At the DFT-HSE06 level, Sr$_{2}$GaSbO$_{6}$ [R$\bar{3}$, No. 148] shows a calculated min. direct gap of 3.40 eV, a mass density of 6.32 g/cm^3 and a ΔE vs. competing phases of 13 meV per atom. In experiments on Sr2GaSbO6 (tetragonal, I4/m), the density is 6.22 g/cm³.
At the DFT-HSE06 level, CuCoO$_{2}$ delafossite shows a calculated min. direct gap of 3.25 eV.
At the DFT-HSE06 level, ordered LiMg$_{0.5}$Zn$_{0.5}$Sb [Pmc2$_{1}$, No. 26] shows a calculated min. direct gap of 1.00 eV, a mass density of 4.34 g/cm^3 and a ΔE vs. competing phases of 58 meV per atom.
At the DFT-HSE06 level, Al(H$_{2}$PO$_{2}$)$_{3}$ [R$\bar{3}$, No. 148] shows a calculated min. direct gap of 7.66 eV.